We ran HSE06-D3(BJ) on the band of the antisymmetric N-H stretch of weakly hydrogen-bonded NH2 bonded to Si (7 modes per cell) at the reacting site before the step N-H* + HfCl4 → N-HfCl3* + HCl on NH2-terminated α-cristobalite SiO2(101) (4.9 NH2/nm²) (1.6 nm² supercell) (remark: one of several forms of this termination) and found that its mean length of the stretching bonds is 1.009 Å.